First-principles data

With MACE-MPA-0 (machine-learned potential), we obtain for CdSc$_{3}$N (No. 221) a volume per atom of 17.9 Å³ per atom.

Calculations on GaBP$_{2}$ (No. 115) (+1.2% biaxial strain in the (110) plane) with rSCAN yield a volume per atom of 15.8 Å³ per atom.